| Compound | Space group | System | Method | Remark | Mean electron effective mass [electron masses] |
|---|---|---|---|---|---|
| TaMg₂Sb₃O₁₂ | Cmm2, orthorhombic | - | r²SCAN | - | 0.45 |
| ordered W₀.₂₅Mo₀.₇₅Se₁.₂₅Te₀.₇₅ | P3m1, trigonal | - | rev-vdW-DF2 | doubtful | 0.74 |
| CsSb2Se4 | P-1 | +1% biaxial strain in the (001) plane | PBE+D3(BJ) | - | 0.67 |
| Hf₃Si₃N₈ | P6̄, hexagonal | - | mBJ | - | 0.50 |
| BiSbS₃ | - | 2D form | LDA | - | 0.14 |
| Ni2Cl3Br | C2/m | - | rev-vdW-DF2 | doubtful | 1.17 |
| ordered OsGe₀.₂₅Si₀.₇₅ | R3, rhombohedral | +1.5% biaxial strain in the (11-20) plane | mBJ | doubtful | 1.60 |
| MgCdGeSiO6 | R3 | +1.5% biaxial strain in the (0001) plane | PBEsol | - | 0.29 |